DFT-HSE06 predicts that Pt on the Ni site (11-fold site) in Ni5Si2 (P2/m, no. 10) (1 in 20) has a density of states within about 0.4 eV of the Fermi level of 0.309 states/eV per atom.